First-principles data

carbon ingress at the stepped (321) face of molybdenum, 1.8 C atoms/nm², from the lowest-energy site within 2.15 Å below the surface to the lowest-energy site at a depth of 2.15–4.3 Å; RPBE on rescaled rev-vdW-DF2 geometries; overall ΔE‡ (no ZPE correction) 1.90 eV
SiH3N(C(CH3)(NCH(CH3)2))(CH(CH3)2)/CoSi2(110) (Co/Si-terminated); detailed balance with unit sticking on r²SCAN+rVV10//rev-vdW-DF2 (remark: the same calculation in rev-vdW-DF2 missed its lab check on binding energies; some starts fell apart, so it may be short-lived); log10 of the desorption rate constant in s⁻¹ at 200 °C 10.1; log10 of the desorption rate constant in s⁻¹ at 300 °C 11.5; log10 of the desorption rate constant in s⁻¹ at 400 °C 12.4
a-InGaZnO4 model prepared by cooling at 270 K/ps, O atom (bonded to 2 In and 1 Ga at 1.78 to 2.11 Å), defect-free, melt-quenched sample 7; HSE06 on r²SCAN geometries (remark: such values missed their lab check; a learned potential made the glass); C_Q(¹⁷O) 5.29 MHz
amorphous In-Ga-Zn-O (In:Ga:Zn = 4:2:3), O atom (bonded to 3 In and 1 Zn; to 2 In and 1 Zn without the defect; 2.99 Å from the defect) at an O vacancy (charge +2; the missing O was bonded to 1 In, 1 Ga and 2 Zn; nearest metals Zn at 2.1 Å, In at 2.5 Å, Ga at 2.6 Å, Zn at 2.7 Å and Zn at 3.5 Å); LAK on r²SCAN geometries (remark: such values missed their lab check; a learned potential made the glass; includes a lasting rearrangement of the glass); C_Q(¹⁷O) 2.28 MHz
alpha-Al2O3, substitutional P impurity at the Al site (P_{Al}), charge 0, atom: P with 3 O at 1.73 Å, part of the defect; DFT (r2SCAN); ground-state Bader charge of P 2.13 e
the gas-phase reaction Si2Cl6 + H2O → SiCl3(OH) + SiHCl3; PBE0-D3(BJ) (remark: not checked against measurements); molar enthalpy of reaction, Δ_rH_m, at 298 K -91.8 kJ mol⁻¹; entropy of reaction at 298 K and 1 bar 32 J/(mol K)
Zn-doped antipolar orthorhombic Pbca HfO2 with 9.38% Zn on the cation sites and 4.69% charge-compensating O vacancies on the O sites, zero pressure, one Hf29Zn3O61 SQS; DFT (r2SCAN) (remark: not checked against measurements); min(a_pc, b_pc, c_pc) 5.024 Å; intermediate pseudocubic lattice parameter 5.082 Å; max(a_pc, b_pc, c_pc) 5.181 Å
HNMe2 adsorbed on bare In0.5Ga0.5As(110), molecularly adsorbed at 0.69 per nm²; ωB97M-V//r²SCAN+rVV10 (remark: the same calculation in r2SCAN+rVV10 missed its lab check; the alloy is an ordered stand-in); energy of adsorption, negative when adsorption is favorable -1.51 eV
interstitial H2 molecule in 2:1:3 amorphous In-Ga-Zn oxide (ratio In:Ga:Zn), mean of void-adjacent sites; HISS (remark: a learned potential made the glass; not checked against measurements); smallest single-jump activation barrier for converting H2 into one metal-coordinated H and one OH (q = 0) 0.56 eV; lowest single-jump migration energy E_m of H2 (charge 0) 1.04 eV
rutile SnO2, Sn monovacancy (V_{Sn}), charge -2, spin 1, about Ci symmetry, nucleus: Sn with 6 O at 1.96 to 2.10 Å, 3.83 Å from the atom with the most spin, mean of 2 alike; PBEsol on HSE06 geometries (remark: this charge is never the stable one; the isotropic part lacks core polarization); Fermi contact term of the ¹¹⁹Sn hyperfine interaction 29.4 MHz; A_dip(¹¹⁹Sn) (A∥ = A_iso + 2A_dip) -0.17 MHz
amorphous Si3N4 with surface densities of 4.3 NH2 and 4.3 NH per nm², reaction N-H* + Si2Cl6 → N-Si(SiCl3)Cl2* + HCl, 1.16 nm² supercell, gas pressure 10 Pa; transition-state theory on optB88-vdW//r²SCAN+rVV10 (remark: r2SCAN+rVV10 missed its lab check on sticking probabilities; includes a surface proton's move; its edge-sharing tetrahedra may be unusually reactive; one patch of a glass that a learned potential made; the adsorbed by-product has given its proton to another atom; the slab has a lower form); lg(r_net / s⁻¹) per site, competing pathways excluded, T = 150 °C 4.0; lg(r_net / s⁻¹) per site, competing pathways excluded, T = 250 °C 3.2; lg(r_net / s⁻¹) per site, competing pathways excluded, T = 350 °C 2.3; lg(r_net / s⁻¹) per site, competing pathways excluded, T = 450 °C 1.7
wurtzite ZnO, substitutional As impurity at the O site (As_{O}), charge +1, spin 1, about C1 symmetry, nucleus: O with 4 Zn at 1.94 to 1.99 Å, 3.3 Å from the atom with the most spin; r²SCAN on HSE06 geometries; ¹⁷O quadrupole coupling constant -0.73 MHz; Voronoi spin population of the atom 0.068 electrons
gas-phase dissociative ionization e⁻ + PH2(tBu) → PH(tBu) + H⁺ + 2 e⁻; CCSD(T)//ωB97X-D3(BJ) (remark: not checked against measurements); thermodynamic energy threshold E_thr at 0 K 17.05 eV
hydroxylated monoclinic ZrO2(-111) facet bearing 4.5 bridging OH groups per square nanometer, reaction O-H* + HfCpCl3 → O-HfCl3* + CpH (HfCpCl3 = trichloro(cyclopentadienyl)hafnium), 1.33 nm² supercell; rev-vdW-DF2//r²SCAN+rVV10 (remark: not checked against measurements); reaction energy from the separated reactants to the adsorbed products -1.85 eV; overall reaction energy, separated reactants to separated products -1.53 eV; energy cost of desorbing the volatile by-product 0.33 eV
gas-phase dissociative ionization e⁻ + GaCl3(OMe2) → GaCl3 + Me2O⁺ + 2 e⁻; r²SCAN-D4//ωB97X-D3(BJ) (remark: not checked against measurements); thermodynamic energy threshold E_thr at 0 K 10.51 eV
clean (111) surface of aluminum, C atom (in CF; bonded to F, and to 3 Al of the surface) of reacted CF2 (split into CF (on Al) and F (on Al)), coverage = 0.91/nm2; PBEsol ΔSCF on r²SCAN+rVV10 geometries (remark: not checked against measurements; other products may be lower); C 1s chemical shift from carbon bonded to 2 F in the free CF2 molecule, vacuum-referenced by adding the adsorbate-free surface's work function -10.09 eV
aqueous [MoF(OH)2(H2O)3], octahedral, quartet; ωB97M-V/SMD//B3LYP-D4 with no outer waters; q_IAO(Mo) 1.46 e; Knizia IAO charge on the ligated F atom -0.69 e; average IAO charge per water ligand 0.15 e; mean IAO fragment charge per hydroxido ligand -0.61 e; most positive H atomic charge (IAO) 0.438 e; unpaired spin population on the Mo atom 2.79
PH3 on the Co/Si-terminated (100) surface of CoSi; r²SCAN+rVV10//rev-vdW-DF2 (remark: the same calculation in rev-vdW-DF2 missed its lab check; the slab's lower magnetic state isn't used); E_ad (negative = bound) -1.85 eV
CrB-type CaSi; RPBE + Boltzmann transport (remark: the same calculation in r2SCAN missed its lab check); electron mean free path in the a direction at 295 K, as the ρλ product over the electron-phonon resistivity 6.94 nm; λ_b at 295 K, electron mean free path from (ρλ)_b/ρ_ph,b 7.29 nm; λ_c at 295 K, electron mean free path from (ρλ)_c/ρ_ph,c 8.12 nm; a-axis electron mean free path at 295 K (current-weighted average) 7.89 nm; current-weighted electron MFP along b at 295 K 8.90 nm; current-weighted electron mean free path along the c axis at 295 K 9.30 nm
single Al vacancy on Al3Li(111) (L1_2 phase, Al/Li termination), surface atoms repositioned to the most stable arrangement identified in the cell of the ideal termination; RPBE + transition-state theory with r²SCAN vibrations (remark: the same calculation in r2SCAN missed its lab check on pure metals' adatoms; its lowest form is Al vacancy plus Li on Al's site plus Al on Li's site; a lower form of the defect may exist; this form of the face wouldn't be stable in equilibrium); log10 of the defect diffusion coefficient along [10-1] in cm²/s at 300 °C -7.3; log10 of the surface-layer thickness–diffusivity product for mass transport (δD, cm^3 s^-1), 100 °C, along [10-1], at exact stoichiometry -22.0; log10 of the surface-layer thickness–diffusivity product for mass transport (δD, cm^3 s^-1), 300 °C, along [10-1], at exact stoichiometry -18.0; log10 of the surface-layer thickness–diffusivity product for mass transport (δD, cm^3 s^-1), 400 °C, along [10-1], at exact stoichiometry -16.9
the reaction SiH4* + Cl* → SiH3* + HCl* on Mo/Si-terminated tetragonal MoSi2(110); optB88-vdW//rev-vdW-DF2 (remark: the same calculation in rev-vdW-DF2 missed its lab check; the top lies below the separated reactants or products); E_a relative to separately adsorbed reactants 1.15 eV
cubic SrTiO3 (Pm-3m, no. 221), Pm-3m perovskite, shear plane (110), shear direction [1-10], all other stresses zero; DFT (PBEsol) (remark: in r2SCAN the structure is unstable, or nearly so, even before it's strained); shear component of the Cauchy stress at an imposed shear strain of 21% 20.3 GPa; shear component of the Cauchy stress at an imposed shear strain of 24.5% 21.7 GPa; shear component of the Cauchy stress at an imposed shear strain of 28% 22.6 GPa; shear component of the Cauchy stress at an imposed shear strain of 31.5% 22.9 GPa; shear component of the Cauchy stress at an imposed shear strain of 35% 22.7 GPa; shear component of the Cauchy stress at an imposed shear strain of 38.5% 22.2 GPa
amorphous indium gallium oxide with an atomic In:Ga ratio of 3:1, In atom (neighbours O at 2.08, 2.16, 2.22, 2.24 and 2.31 Å; H at 1.96 Å; nearest metal In at 3.04 Å; 1.96 Å from the defect) at an O vacancy holding one H (charge +1; as H on metal; the missing O was bonded to 3 In and 1 Ga; nearest metals In at 2.0 Å, In at 2.2 Å, In at 2.3 Å, Ga at 2.9 Å and In at 3.7 Å); LAK on r²SCAN geometries (remark: such values missed their lab check, which had only other elements; a learned potential made the glass); C_Q(¹¹⁵In) -200 MHz; quadrupolar asymmetry 0.32
bromellite (BeO), substitutional P impurity at the O site (P_{O}), neutral defect, S = 1/2, concentration 1 × 10²⁰ cm⁻³, directionally averaged; r²SCAN + T-matrix and Boltzmann transport (remark: this method missed its lab check; leaves out scattering by the defect's spin or reorientation; the change in the bonds probably reaches beyond the atoms calculated); relative decrease in lattice thermal conductivity κ_L at room temperature 64 %; Δ(1/κ) at room temperature 5.0 m K/kW